DFT results

TiLuO3 perovskite / r2SCAN+U / density 7.97 g/cm³ / energy above competing phases -10 meV/atom
TiZr2N2 (C2/m), interstitial oxygen / DFT (r2SCAN) / binding energy of one added O atom 4.39 eV / volume that one added O atom takes up 1.9 Å³ / change of the cell's net moment with one O atom added 0.00 μB
(001) Ir2Fe surface (Immm) / DFT (r2SCAN) / work function 4.3 eV
BiSmS3 (Pnma) / hybrid DFT (HSE06) (remark: 4f levels left out) / calculated least direct gap 2.29 eV